Simulation summary

We ran r2SCAN with hybrid band edges on the a-Hf0.9Y0.1O1.67N0.19/4H-SiC insulator-semiconductor interface (remark: a learned potential made the glass) and found that its valence band offset E_v(4H-SiC) − E_v(Hf0.9Y0.1O1.67N0.19) is 1.389 eV.

When monolayer MoSSe (S side down) in contact with zinc(0001) is calculated with r2SCAN+rVV10 with HSE06 band edges (remark: this method failed a lab check: a barrier's change between two contacts, against spectra), the n-type barrier height is 0.226 eV and the p-type barrier height is 1.721 eV.

We ran r2SCAN+rVV10 on the cubic lead sulfide (111)/trigonal lanthanum oxysulfide (0001) interface and found that its interfacial work of separation is 0.38 J/m2, its shortest interatomic distance across the interface is 3.14 Å and its interface dipole barrier is 0.04 eV.

When Ta(110) on In2O3(01−12) (corundum structure) is calculated with r2SCAN+rVV10 with HSE06 band edges (remark: the interface didn't stay intact), the n-type barrier height is -1.04 eV.